[HSE06] TaCo2B4 [Immm]: compression modulus = 326 GPa